DFT results

* amorphous indium zinc oxide with an atomic In:Zn ratio of 1:3, Zn atom (bonded to 5 O; 3.70 Å from the defect) at an O vacancy with one H 3.9 Å away (charge -1; as H on metal; the missing O was bonded to 1 In and 3 Zn; the metals nearest to the vacant site are Zn at 1.5 Å, Zn at 1.7 Å, Zn at 1.8 Å, Zn at 2.6 Å and Zn at 2.9 Å): HSE06 on r²SCAN geometries (remark: such values missed their lab check; a learned potential made the glass; metals trap two of the electrons, and in HSE06 such forms are almost never as stable as charge +1) ⁶⁷Zn quadrupolar coupling constant C_Q 18.2 MHz
* non-crystalline In–Ga–Zn oxide with [In]:[Ga]:[Zn] = 1:3:6, Zn atom (bonded to 4 O; 2.71 Å from the defect) at an O vacancy holding one H (charge +1; as H on metal; the missing O was bonded to 1 Ga and 3 Zn; nearest metals Zn at 1.7 Å, Zn at 2.1 Å, Ga at 2.7 Å, Zn at 2.7 Å and Ga at 3.5 Å): LAK on r²SCAN geometries (remark: such values missed their lab check; a learned potential made the glass; the sign means little, as η is near 1) ⁶⁷Zn quadrupolar coupling constant C_Q -30.8 MHz
* non-crystalline In–Ga–Zn oxide with [In]:[Ga]:[Zn] = 5:1:3, Zn atom (bonded to 4 O and 1 H; to 4 O without the defect; 1.94 Å from the defect) at interstitial H (charge -1; as H on metal; nearest metals Zn at 1.7 Å, Zn at 1.9 Å, In at 2.3 Å, Ga at 2.4 Å and Zn at 3.1 Å): LAK on r²SCAN geometries (remark: such values missed their lab check; a learned potential made the glass; usually not the lowest form at this charge) ⁶⁷Zn quadrupolar coupling constant C_Q 21.5 MHz
* amorphous In-Ga-Zn oxide (In:Ga:Zn = 2:1:3), Zn atom (bonded to 4 O; 3.82 Å from the defect) at an O vacancy (charge 0; the missing O was bonded to 2 In, 1 Ga and 1 Zn; nearest metals In at 1.7 Å, Zn at 1.9 Å, Ga at 2.1 Å, In at 2.7 Å and Zn at 3.7 Å): HSE06 on r²SCAN geometries (remark: such values missed their lab check; a learned potential made the glass) ⁶⁷Zn quadrupolar coupling constant C_Q -22.9 MHz
* amorphous indium zinc oxide with an atomic In:Zn ratio of 2:1, Zn atom (bonded to 5 O; 3.69 Å from the defect) at interstitial H (charge -1; as H on metal; nearest metals Zn at 1.7 Å, In at 2.1 Å, In at 2.2 Å, In at 3.0 Å and In at 3.0 Å): HSE06 on r²SCAN geometries (remark: such values missed their lab check; a learned potential made the glass; usually not the lowest form at this charge) ⁶⁷Zn quadrupolar coupling constant C_Q 14.2 MHz
* amorphous gallium zinc oxide with an atomic Ga:Zn ratio of 1:2, Zn atom (bonded to 4 O; 2.39 Å from the defect) (the lower in coupling of 2 such) at interstitial H (charge -1; as a hydroxyl; nearest metals Zn at 2.4 Å, Zn at 2.4 Å, Zn at 2.4 Å, Zn at 2.7 Å and Ga at 2.9 Å): HSE06 on r²SCAN geometries (remark: such values missed their lab check; a learned potential made the glass; it may ionize in a larger cell; metals trap two of the electrons, and in HSE06 such forms are almost never as stable as charge +1; includes a lasting rearrangement of the glass; the sign means little, as η is near 1) ⁶⁷Zn quadrupolar coupling constant C_Q -27.1 MHz
* amorphous Ga-Zn oxide (Ga:Zn = 1:5), Zn atom (with a share of the trapped electrons; neighbours O at 1.93 and 1.96 Å; H at 2.05 Å; nearest metal Zn at 2.35 Å; 1.82 Å from the defect) at an O vacancy with one H 2.6 Å away (charge -1; as H on metal; the missing O was bonded to 1 Ga and 2 Zn; the metals nearest to the vacant site are Zn at 1.4 Å, Zn at 1.5 Å, Zn at 1.8 Å, Ga at 2.5 Å and Zn at 2.9 Å): r²SCAN (remark: such values missed their lab check; a learned potential made the glass; it may ionize in a larger cell; metals trap two of the electrons, and in HSE06 such forms are almost never as stable as charge +1) ⁶⁷Zn quadrupolar coupling constant C_Q 29.7 MHz, asymmetry parameter η of the electric field gradient tensor 0.42
* amorphous indium zinc oxide with an atomic In:Zn ratio of 1:2, Zn atom (bonded to 3 O and 1 H; to 4 O without the defect; 1.71 Å from the defect) at interstitial H (charge -1; as H on metal; nearest metals Zn at 1.6 Å, Zn at 1.7 Å, In at 2.8 Å, Zn at 2.8 Å and Zn at 3.3 Å): LAK on r²SCAN geometries (remark: such values missed their lab check; a learned potential made the glass; usually not the lowest form at this charge) ⁶⁷Zn quadrupolar coupling constant C_Q 23.1 MHz
* non-crystalline In–Ga–Zn oxide with [In]:[Ga]:[Zn] = 5:1:6, Zn atom (bonded to 4 O; 3.97 Å from the defect) at interstitial H (charge -1; as a hydroxyl; nearest metals Zn at 2.3 Å, Zn at 2.4 Å, Zn at 2.5 Å, In at 2.9 Å and Zn at 2.9 Å): LAK on r²SCAN geometries (remark: such values missed their lab check; a learned potential made the glass; it may ionize in a larger cell; metals trap two of the electrons, and in HSE06 such forms are almost never as stable as charge +1; includes a lasting rearrangement of the glass) ⁶⁷Zn quadrupolar coupling constant C_Q 19.6 MHz
* amorphous-phase InGaZnO4, Zn atom (bonded to 4 O; 2.44 Å from the defect) at interstitial H (charge -1; as H on metal; nearest metals In at 1.8 Å, In at 2.2 Å, Zn at 2.4 Å, Ga at 3.1 Å and Ga at 3.3 Å): HSE06 on r²SCAN geometries (remark: such values missed their lab check; a learned potential made the glass; usually not the lowest form at this charge; includes a lasting rearrangement of the glass) ⁶⁷Zn quadrupolar coupling constant C_Q -22.3 MHz
* non-crystalline In–Ga–Zn oxide with [In]:[Ga]:[Zn] = 1:1:4, Zn atom (bonded to 4 O; 3.98 Å from the defect) at an O vacancy holding one H (charge +1; as H on metal; the missing O was bonded to 1 In and 2 Zn; nearest metals Zn at 1.7 Å, Zn at 1.7 Å, Zn at 2.8 Å, In at 3.0 Å and In at 3.3 Å): LAK on r²SCAN geometries (remark: such values missed their lab check; a learned potential made the glass; includes a lasting rearrangement of the glass) ⁶⁷Zn quadrupolar coupling constant C_Q 24.1 MHz
* amorphous Ga-Zn oxide (Ga:Zn = 1:1), Zn atom (bonded to 4 O; 3.64 Å from the defect) at an O vacancy holding one H (charge +1; as H on metal; the missing O was bonded to 1 Ga and 3 Zn; nearest metals Zn at 1.7 Å, Zn at 2.0 Å, Ga at 2.1 Å, Zn at 2.9 Å and Ga at 3.4 Å): r²SCAN (remark: such values missed their lab check; a learned potential made the glass; the sign means little, as η is near 1) ⁶⁷Zn quadrupolar coupling constant C_Q -28.2 MHz, asymmetry parameter η of the electric field gradient tensor 1
* amorphous indium zinc oxide with an atomic In:Zn ratio of 1:5, Zn atom (bonded to 4 O; 3.19 Å from the defect) at an O vacancy (charge 0; the missing O was bonded to 4 Zn; nearest metals Zn at 1.7 Å, Zn at 1.8 Å, Zn at 1.9 Å, Zn at 2.1 Å and Zn at 3.2 Å): LAK on r²SCAN geometries (remark: such values missed their lab check; a learned potential made the glass; it may ionize in a larger cell) ⁶⁷Zn quadrupolar coupling constant C_Q 11.7 MHz
* non-crystalline In–Ga–Zn oxide with [In]:[Ga]:[Zn] = 2:1:2, Zn atom (bonded to 5 O; to 4 O without the defect; 2.65 Å from the defect) at interstitial H (charge -1; as a hydroxyl; nearest metals Zn at 2.6 Å, Zn at 2.7 Å, In at 2.7 Å, Ga at 3.0 Å and Zn at 3.2 Å): LAK on r²SCAN geometries (remark: such values missed their lab check; a learned potential made the glass; it may ionize in a larger cell; metals trap two of the electrons, and in HSE06 such forms are almost never as stable as charge +1; includes a lasting rearrangement of the glass) ⁶⁷Zn quadrupolar coupling constant C_Q -20.2 MHz
* non-crystalline In–Ga–Zn oxide with [In]:[Ga]:[Zn] = 4:1:1, Zn atom (bonded to 4 O; 3.56 Å from the defect) at an O vacancy (charge 0; the missing O was bonded to 2 In, 1 Ga and 1 Zn; nearest metals Zn at 1.7 Å, Ga at 1.7 Å, In at 2.4 Å, In at 2.4 Å and Ga at 3.3 Å): HSE06 on r²SCAN geometries (remark: such values missed their lab check; a learned potential made the glass) ⁶⁷Zn quadrupolar coupling constant C_Q -14.7 MHz
* amorphous indium zinc oxide with an atomic In:Zn ratio of 1:1, Zn atom (bonded to 4 O; to 5 O without the defect; 2.55 Å from the defect) at an O vacancy holding one H (charge +1; as H on metal; the missing O was bonded to 2 In and 2 Zn; nearest metals Zn at 1.9 Å, In at 2.1 Å, Zn at 2.6 Å, In at 3.0 Å and In at 3.6 Å): HSE06 on r²SCAN geometries (remark: such values missed their lab check; a learned potential made the glass) ⁶⁷Zn quadrupolar coupling constant C_Q 20.5 MHz
* non-crystalline In–Ga–Zn oxide with [In]:[Ga]:[Zn] = 1:2:1, Zn atom (bonded to 4 O; 4.00 Å from the defect) at an O vacancy holding one H (charge -1; as H on metal; the missing O was bonded to 2 In and 1 Ga; nearest metals Zn at 1.6 Å, Ga at 1.7 Å, In at 2.3 Å, In at 2.5 Å and In at 3.7 Å): HSE06 on r²SCAN geometries (remark: such values missed their lab check; a learned potential made the glass; metals trap two of the electrons, and in HSE06 such forms are almost never as stable as charge +1) ⁶⁷Zn quadrupolar coupling constant C_Q 11.5 MHz
* non-crystalline In–Ga–Zn oxide with [In]:[Ga]:[Zn] = 1:4:1, Zn atom (bonded to 4 O; 3.89 Å from the defect) at an O vacancy (charge +2; the missing O was bonded to 1 In and 2 Ga; nearest metals Ga at 2.6 Å, In at 2.6 Å, Ga at 2.8 Å, Ga at 3.0 Å and Ga at 3.2 Å): r²SCAN (remark: such values missed their lab check; a learned potential made the glass) ⁶⁷Zn quadrupolar coupling constant C_Q 29.3 MHz, asymmetry parameter η of the electric field gradient tensor 0.42